Calculated properties

Crystal	Symmetry	Case	Functional	Remark	Result
Ta-doped 2H-WSe2 (P63/mmc) with 2% of W sites substituted (3.2×10²⁰ cm⁻³)	-	layered bulk, neutral dopants in a periodic supercell, undoped r2SCAN+rVV10 lattice parameters, without SOC	LAK on r2SCAN+rVV10 geometries	not checked against measurements; the sampled k-points may miss some valleys	E_VBM − E_F 0.183 eV; depth of the Fermi level below the CBM 1.356 eV
HfF4(100)	-	reaction Hf* + F* + CH3COOH(g) → Hf(CH3COO)* + HF(g) at a top Hf atom (originally bonded to 6 F), 1.52 nm² cell	ωB97M-V//r2SCAN+rVV10	not checked against measurements	energy of reaction for ligand uptake -0.86 eV
the reaction CCHCH2CCCHCHC* → CHCCCH2CHC* + CHC* on Rh(211)	-	-	harmonic transition-state theory on optB88-vdW//rev-vdW-DF2	the same calculation in rev-vdW-DF2 missed its lab check on barriers	base-10 logarithm of the forward reaction rate constant in s⁻¹ at 200 °C 0.1; base-10 logarithm of the forward reaction rate constant in s⁻¹ at 300 °C 2.5; base-10 logarithm of the forward reaction rate constant in s⁻¹ at 400 °C 4.1; log10 of the site-normalized backward rate constant in s⁻¹ at unit coverages, 300 °C -1.4
titanium silicide TiSi2	Fddd	fluorine diffusing interstitially, a shortest and c longest, fastest direction ∥ [100], F2 pressure of 1 bar, dilute-solution approximation, neglecting compound formation	r2SCAN+rVV10 + harmonic transition-state theory on rescaled r2SCAN geometries and vibrations	not checked against measurements	log10 P (permeability in atoms/m/s, T = 400 °C) 16.9; log10 P (permeability in atoms/m/s, T = 800 °C) 17.3
gaseous SiCl3(acac)	-	name: (acetylacetonato)trichlorosilane	binary-encounter-Bethe (BEB) theory on Hartree-Fock orbitals with an ωB97M-V threshold	not checked against measurements	Maxwellian electron-impact ionization rate coefficient at T_e = 2 eV 4.1e-16 m³/s; Maxwellian electron-impact ionization rate coefficient at T_e = 3 eV 3.8e-15 m³/s; Maxwellian electron-impact ionization rate coefficient at T_e = 5 eV 2.7e-14 m³/s; Maxwellian electron-impact ionization rate coefficient at T_e = 10 eV 1.6e-13 m³/s
monoclinic HfO2	-	Ni_Hf defect, charge -2, spin 1, about C1 symmetry, nucleus: O with 3 Hf at 2.10 to 2.19 Å and 1 Ni at 2.20 Å, 2.2 Å from the atom with the most spin	HSE06	-	Fermi contact hyperfine coupling a_iso of ¹⁷O -15.3 MHz; anisotropic part b of the ¹⁷O hyperfine interaction (A∥ = a_iso + 2b) -3.00 MHz; eQV_zz/h at the ¹⁷O nucleus -1.10 MHz; EFG asymmetry parameter η 0.35; Voronoi spin population of the atom 0.027 electrons; N_s↑ − N_s↓ in the atom's PAW sphere 0.004 electrons
electron-impact production of F⁺ from gaseous IrF with neutral Ir and 2 free electrons in the final state	-	-	PBE0-D3(BJ)//ωB97X-D3(BJ)	not checked against measurements; includes a large, rough spin-orbit shift	E_th (thermochemical, 0 K) 21.37 eV
silanol-terminated SiO2 (α-cristobalite, (101) face) with 4.9 single ≡Si–OH sites per nm²	-	O atom (in CHNO; bonded to C; accepting 2 H bonds from O) of reacted HNCO (turned into CH2NO2 (with OH from the slab, on Si)), adsorbed at a surface density of 0.61 × 10¹⁴ per cm²	r2SCAN ΔSCF on r2SCAN+rVV10 geometries	its lab check passed, but had no case like this; other products may be lower	binding energy E_b of the oxygen 1s level with respect to the vacuum level of the surface without adsorbates (calibrated to one measured line) 537.86 eV; O 1s binding energy shift relative to the substrate peak -0.12 eV; O 1s core-level shift excluding final-state screening, relative to the same line of the substrate -0.12 eV; final-state (screening) contribution to the O 1s binding energy shift from the substrate line 0.00 eV
O at the Σ11 (332)[1-10] STGB in bcc Mo	-	solute at the most compressed Mo site of the GB, 1 atom per 0.93 nm²	r²SCAN	this method missed its lab check; the solute relaxes over 1 Å off that site	segregation energy with respect to the interstitial solute in bulk Mo (negative if bound) -1.03 eV
unimolecular decomposition InCl2(NH3)⁻ → NH3 + InCl2⁻ in vacuum	-	-	ωB97M-V//ωB97X-D3(BJ)	not checked against measurements	dissociation energy (T = 0 K) 0.29 eV
amorphous MoO3 slab with a surface OH density of 4.1 per nm², modeling the native oxide on molybdenum	-	MoO2Cl2 adsorbed on a full inhibitor layer of butylphosphonic acid (bound by BuPO3H2 + OH* → PC4H10O3* + H2O; 3.4 per nm²), less one molecule per cell,, surface cell area 1.46 nm², p = 10 Pa	transition-state theory on ωB97M-V//r2SCAN+rVV10	not checked against measurements; one patch of a glass that a learned potential made; the reference layer relaxed to a lower form; with estimated vibrations	log10(θ) at adsorption-desorption equilibrium for the intact molecule, 400 °C, reactions ignored -8.5
diamond (C)	-	Ni_C defect, 1 × 10^20 defects per cm^3, each with charge -1 and 3 unpaired electrons, no phonon scattering by free carriers	r2SCAN + T-matrix and Boltzmann transport	this method missed its lab check on dopants that give free carriers; leaves out scattering by the defect's spin or reorientation	κ_ph at 300 K for a 20 nm phonon-boundary scattering length 63.1 W/(m·K); κ_ph at 300 K for a 100 nm phonon-boundary scattering length 171 W/(m·K); κ_ph at 300 K for a 1000 nm phonon-boundary scattering length 329 W/(m·K)
amorphous indium gallium zinc oxide with an atomic ratio of In:Ga:Zn = 1:3:6	-	O atom (neighbours Ga at 1.87 Å (which has 4 O), Zn at 1.95 Å (4 O), Zn at 2.10 Å (4 O), Zn at 2.11 Å (4 O)), quenched structure 4, no defects, broadening of 1 eV, energy axis shifted so the ZnO peak matches experiment	r2SCAN with a full core hole	not checked against measurements; a learned potential made the glass	peak absorption cross section at the oxygen K edge (1st peak out of 4) 1.41 Mb; O K-edge XANES peak height (absolute cross section, 2nd of 4 peaks) 0.88 Mb; maximum cross-section of the 3rd of 4 peaks in the O K-edge absorption spectrum 0.40 Mb; O K-edge XAS intensity at the top of peak 4 of 4 (as a cross section) 0.43 Mb
SH⁻ + AlH2 fragmentation channel in DEA to gaseous AlH2(SH)	-	-	r2SCAN-D4//ωB97X-D3(BJ)	not checked against measurements	E_th (thermochemical, 0 K) 1.79 eV
low-density a-InGaZnO4 model with ρ = 5.53 g·cm⁻³	-	O atom (neighbours Ga at 1.83 Å (which has 4 O), In at 2.03 Å (6 O), In at 2.13 Å (5 O); 3.92 Å from the defect) at interstitial H (charge -1; as H on metal; nearest metals Ga at 1.5 Å, Ga at 2.5 Å, Ga at 2.6 Å, Zn at 3.2 Å and Ga at 3.4 Å)	LAK ΔSCF on r2SCAN geometries	not checked against measurements; a learned potential made the glass; usually not the lowest form at this charge; includes a lasting rearrangement of the glass; without the cell's charged background, about 0.2 eV higher per unit of positive charge	XPS chemical shift ΔE_b of the O 1s level relative to its mean in the defect-free film -0.27 eV
ScF3(100) slab at its fivefold-coordinated site	-	top Sc atom (originally bonded to 5 F) carrying 1 PMe3, cell area 1.62 nm²	r2SCAN+rVV10	-	Bader net atomic charge (NAC) of Sc 2.22 e; total Bader charge of the ligands 0.17 e; outward atomic displacement of Sc 0.12 Å; shortest bond distance from the Sc atom to the surface 2.02 Å; no. of Sc-surface bonds left 5
amorphous indium gallium zinc oxide with an atomic ratio of In:Ga:Zn = 1:3:2	-	O atom (neighbours Ga at 1.85 Å (which has 4 O), Ga at 1.90 Å (4 O), Zn at 2.19 Å (5 O), Ga at 2.26 Å (5 O); 3.11 Å from the defect) at an O vacancy holding one H (charge -1; as H on metal; the missing O was bonded to 1 Ga and 3 Zn; nearest metals Ga at 1.6 Å, Zn at 1.6 Å, Ga at 2.0 Å, Ga at 3.2 Å and Ga at 3.3 Å)	HSE06 on r2SCAN geometries	such values missed their lab check; a learned potential made the glass; it may ionize in a larger cell; metals trap two of the electrons, and in HSE06 such forms are almost never as stable as charge +1	electric quadrupole coupling constant C_Q of the O-17 nucleus 4.48 MHz; EFG asymmetry parameter η 0.74
the third transition state in the aqueous cleavage of the Ge-N bond of Ge(OH)3-NH2 (a cluster model of the oxidised surface of a nitride of Ge) by F⁻	-	3 further explicit waters, etchant at 1 mol/L, associative path; at this point: H transfer	B3LYP-D4/C-PCM	-	length of the Ge–N bond to the leaving group 2.071 Å; imaginary frequency magnitude 677 cm-1
gas-phase dissociative ionization e⁻ + TiF4(NCMe) → TiF3(NCMe) + F⁺ + 2 e⁻	-	NCMe: acetonitrile	ωB97M-V//ωB97X-D3(BJ)	not checked against measurements	E_th (thermochemical, 0 K) 22.67 eV
gas-phase reaction Al(CH3CH(CH2)CH3)2Cl → Al(CH3CH(CH2)CH3)2 + Cl	-	-	optB88-vdW//PBE0-D3(BJ)	not checked against measurements	molar reaction enthalpy at 298 K 495.0 kJ mol⁻¹
the aqueous cleavage of the Si-Si bond of SiH2(OH)-Si(OH)3 (a cluster model of silicon) by OH⁻	-	3 further explicit waters, etchant at 1 mol/L, associative path	PBE0-D3(BJ)/SMD//B3LYP-D4	this method missed its lab check	maximum Gibbs energy rise from the reactants or any minimum to a later transition state at 25 °C 62.4 kJ mol⁻¹; log10 of the reaction rate per bond in 1/s from the Eyring equation at 25 °C with 1 M etchant 1.9
second intermediate in the aqueous cleavage of the Si-N bond of Si(OH)3-NH2 (a cluster model of silicon nitride) by OH⁻ with N(CH3)4⁺	-	3 further explicit waters, etchant at 1 mol/L, its parts already together, associative path; at this point: adduct	ωB97M-V/SMD//B3LYP-D4	-	Wiberg bond order (WBO) of the silicon–nitrogen bond to the leaving group 0.38; q_IAO(central Si) 1.85 e; leaving-nitrogen IAO charge -0.76 e
clean Si(001)-(2×1) with one subsurface Ga atom just below the reaction site	-	reaction AsH3(g) → AsH2* + H* (dissociative adsorption) at the two atoms of one dimer (bare Si and bare Si), surface supercell of 2.36 nm²	transition-state theory on rev-vdW-DF2//r2SCAN+rVV10	r2SCAN+rVV10 missed its lab check on barriers	log10(rate/s⁻¹) per free site from the gas at 1 Torr, 400 °C 3.9; log10(rate/s⁻¹) per free site from the gas at 1 Torr, 600 °C 3.6; log10(rate/s⁻¹) per free site from the gas at 1 Torr, 800 °C 3.5; log10(rate/s⁻¹) per free site from the gas at 1 Torr, 1000 °C 3.4
pristine W(110)	-	full inhibitor layer of benzaldehyde (bound by benzaldehyde → C7H5O* + ½ H2), in-plane cell area 1.48 nm², areal density of 2.0 molecules/nm²	RPBE//r2SCAN+rVV10	r2SCAN+rVV10 missed its lab check on layers' densities and losses	mean reaction energy, ΔE_rxn, per molecule -1.33 eV; adsorption reaction energy of the weakest-bound molecule in the layer (negative = exothermic) -1.09 eV